Computed values

Crystal  Symmetry  Method  G [GPa]  Young's modulus of elasticity [GPa]
thorium(IV) nitride  R$\bar{3}$m  r²SCAN  52  140
Mn$_2$Ge$_3$O$_8$  P4$_3$32  r²SCAN+U  49  132
PdCrO$_2$ delafossite  -  r²SCAN  72  192
inverse perovskite Ba3PbO  Pm-3m  r²SCAN  27  66
zinc aluminum selenide  I$\bar{4}$  r²SCAN  28  69
Ag$_2$HgSnS$_4$  I$\bar{4}$2m  r²SCAN+rVV10  12  35
TiVO$_4$  Cmmm  r²SCAN+U  126  324
Cs$_3$Au$_3$As$_2$  R$\bar{3}$m  r²SCAN+rVV10  8  22